{"compound": "Si(100)-2×1 fully covered by H-Si-Si-H dimers", "system": "one impact of a neutral 50 eV Ar atom, normal incidence, impact parameter 0.35 Å to H (1.4 Å above the top) and 0.28 Å to Si (at the top), slab at 0 K, at the instant of peak force on the projectile", "method": "DFT-r2SCAN", "remark": "not checked against measurements; one trajectory, not a mean", "potential energy (relative to the slab at rest and the projectile far away) [eV]": 18.34}
{"compound": "reconstructed bare β-Si3N4(0001)", "system": "one impact of a neutral 50 eV Ar atom, tilted 55° from normal incidence, impact parameter 0.82 Å relative to N 0.5 Å under the top and 1.53 Å relative to Si 1.9 Å under the top, 0 K, at the instant of greatest force acting on the projectile", "method": "DFT-r2SCAN", "remark": "not checked against measurements; one trajectory, not a mean", "potential energy (relative to the slab at rest and the projectile far away) [eV]": 26.63}
{"compound": "fluorinated monoclinic HfO2(-111), with 18.3 F per nm²", "system": "one impact of a neutral 50 eV Ar atom, incident at 75° from the normal, on a line that passes 1.62 Å from F 0.6 Å above the top and 1.93 Å from F 1.8 Å above the top, slab at 0 K, at the moment of the greatest force on the projectile", "method": "PBEsol on r²SCAN geometries", "remark": "not checked against measurements; one trajectory, not a mean", "potential energy (relative to the slab at rest and the projectile far away) [eV]": 7.58}